Simulation summary

When CrRbSe$_2$ (space group R3m, no. 160) is calculated with r²SCAN, the distance to the convex hull is 0.0 meV per atom, the atomisation energy per atom is 3.41 eV atom⁻¹ and the D$_{calc}$ is 4.93 g/cm^3.

We ran r²SCAN on SnRh$_4$Ca$_2$Ge$_3$ (space group P$\bar{4}$m2, no. 115) and found that its ε″ (interband, 0.5 eV) is 86, its ε″ (interband, 0.75 eV) is 49, its ε″ (interband, 1 eV) is 33, its ε″ (interband, 1.25 eV) is 35, its ε″ (interband, 1.5 eV) is 24 and its ε″ (interband, 2 eV) is 13.

We ran r²SCAN on V$_2$Hf (space group I4$_1$22, no. 98) and found that its hafnium 5d occupation number per atom is 3.1, its band center ε_5d − E$_F$ of occupied Hf states is -1.35 eV, its vanadium 3d occupation number per atom is 3.9 and its band center ε_3d − E$_F$ of occupied V states is -1.25 eV.

When Au$_4$Cu$_2$Sr$_3$ (space group C2/m, no. 12) is calculated with r²SCAN, the elastic tensor component C$_{46}$ is 3.4 GPa.

We ran r²SCAN on HoCu₂Si₂ (space group I4/mmm) and found that its ⟨V$_{Bader}$⟩(Ho) is 15.5 Å³, its ⟨V$_{Bader}$⟩(Cu) is 13.7 Å³ and its ⟨V$_{Bader}$⟩(Si) is 16.9 Å³.

We ran r²SCAN on Pt$_2$VNb (space group P4/mmm, no. 123) and found that its intraband plasma frequency is 5.82 eV, its v$_F$,rms is 6.06 ×10⁵ m/s, its ρ$_0$ × λ is 9.26 ×10⁻¹⁶ Ω m², its minimum plasma energy ħω_p is 5.80 eV, its maximum plasma energy ħω_p is 5.83 eV and its product of resistivity and electron mean free path along the most favourable axis is 8.88 ×10⁻¹⁶ Ω m².

We ran r²SCAN on RhNi$_2$Sc$_4$ (space group R$\bar{3}$m, no. 166) (remark: metallic, and in good metals electrons carry most of the heat) and found that its ratio of bulk to shear moduli (K/G) is 2.16, its longitudinal speed of sound is 5.42 km/s, its transverse wave speed c$_T$ is 2.90 km/s, its Debye sound velocity v$_D$ is 3.24 km/s, its T$_{Debye}$ is 369 K and its minimum lattice thermal conductivity κ$_{min}$ is 0.92 W m⁻¹ K⁻¹.

We ran r2SCAN+U on Cr$_3$Zn$_2$O$_8$ (space group P6$_3$mc, no. 186) and found that its mean Cr spin moment together with the spin it induces in its surroundings is 2 μB.

When Co$_2$Hf$_2$Si (space group Cmmm, no. 65) is calculated with r²SCAN, the incompressibility is 132 GPa.

We ran r2SCAN+rVV10 on C$_4$H$_{12}$N$_{14}$O$_2$ (space group P2$_1$/c, no. 14) and found that its ⟨V$_{Bader}$⟩(C) is 5.3 Å³, its ⟨V$_{Bader}$⟩(H) is 2.8 Å³, its ⟨V$_{Bader}$⟩(O) is 15.6 Å³ and its ⟨V$_{Bader}$⟩(N) is 13.7 Å³.

We ran r²SCAN on Al$_5$Ni$_4$Nb (space group P4/mmm, no. 123) and found that its shear modulus G is 90.1 GPa, its Young's modulus (Y) is 230 GPa, its Poisson's ratio is 0.28, its D$_{calc}$ is 6.05 g/cm^3, its K is 171 GPa and its universal anisotropy index A^U is 0.73.

When SnAlKS$_4$ (space group I$\bar{4}$, no. 82) is calculated with r2SCAN+rVV10 shifted to the HSE06 gap, the static index of refraction (electronic only) is 2.10, the high-frequency relative permittivity is 4.43, the index of refraction n for 589 nm light is 2.20, the long-wavelength birefringence is 0.104, the double refraction for 589 nm light is 0.115 and the V-number is 16.

We ran HSE on WTiO$_4$ (space group Cmmm, no. 65) and found that its calculated lowest direct bandgap is 0.54 eV.

We ran r2SCAN+U on CrGaInF$_6$ (space group C2, no. 5) and found that its band gap pressure coefficient is -4.1 meV/GPa, its calculated band gap volume deformation potential is 0.12 eV, its calculated V(∂E$_g$^dir/∂V) is 0.02 eV, its logarithmic derivative of the magnetic moment with respect to volume is 0.01 and its K is 29.5 GPa.

We ran r²SCAN on Zr₆InGa (space group Pm3̄) and found that its d$_{NN}$(Zr–Zr) is 2.75 Å, its closest Zr–Ga contact distance is 3.11 Å and its closest Zr–In contact distance is 3.12 Å.

When AlMoSi (space group P3$_2$12, no. 153) is calculated with r²SCAN, the calculated energy gap is 0.00 eV.

We ran r2SCAN shifted to the HSE06 gap on CeV$_2$O$_9$I (space group Pbcm, no. 57) and found that its calculated offset of the absorption onset above the band gap is 0.00 eV, its direct optical absorption onset E$_{onset}$ at 10 μm⁻¹ is 1.76 eV, its α at 589 nm (direct transitions only) is 12 per μm and its ideal PCE at 0.5 μm absorber thickness (direct transitions only) is 25.7 %.

When PuMgNaCl$_6$ (space group P$\bar{3}$1c, no. 163) is calculated with r2SCAN+U, the magnetic moment on the plutonium atom is 4.72 μB.

When DyCr2Ge2 (space group I4/mmm) is calculated with r²SCAN, the spectral position of the reflectivity minimum is 450 nm and the reflectivity at the dip is 39 %.

When FeLaGe$_2$ (space group P$\bar{1}$, no. 2) is calculated with r²SCAN, the lanthanum 5d occupation number per atom is 2.2, the band center ε_5d − E$_F$ of occupied La states is -2.60 eV, the lanthanum 4f occupation number per atom is 0.2, the band center ε_4f − E$_F$ of occupied La states is -1.67 eV, the iron 3d occupation number per atom is 6.8 and the band center ε_3d − E$_F$ of occupied Fe states is -2.47 eV.

When Sn$_3$In$_3$La$_2$ (space group Pmmm, no. 47) is calculated with r²SCAN, the incompressibility is 57 GPa.

When NiRh2Sn6 (space group P21/c) is calculated with r²SCAN, the ⟨V$_{Bader}$⟩(Ni) is 14.2 Å³, the ⟨V$_{Bader}$⟩(Rh) is 20.1 Å³ and the ⟨V$_{Bader}$⟩(Sn) is 21.5 Å³.

We ran r²SCAN on Eu2MgMoO6 (space group C2/m) and found that its V/N is 12.1 Å^3/atom.

We ran r²SCAN on Y2FePdC (space group P4/mmm) (remark: metallic, and in good metals electrons carry most of the heat) and found that its ratio of bulk to shear moduli (K/G) is 1.99, its longitudinal speed of sound is 5.27 km/s, its transverse wave speed c$_T$ is 2.89 km/s, its Debye sound velocity v$_D$ is 3.23 km/s, its T$_{Debye}$ is 365 K and its minimum lattice thermal conductivity κ$_{min}$ is 0.89 W m⁻¹ K⁻¹.